1. TiV6Mo3 (space group P21/m): DFT-r2SCAN ρ_calc 7.44 g/cc, energy relative to competing phases 29 meV/atom, cohesive energy Ec 5.03 eV per atom, DOS at the Fermi level 1.03 per eV per atom
2. manganese iron silicide MnFeSi₂ (space group #4), (1 0 2̄) facet: DFT-r2SCAN work function Φ 4.46 eV
3. HfTa₅Nb₆ intermetallic (space group #71), (1 2 3) facet: DFT-r2SCAN γ_surf 2.29 J m-2
4. Pr₂NBr₂F (0 1 0) (space group #72): r²SCAN+rVV10 (remark: 4f levels left out) ionisation energy 6.22 eV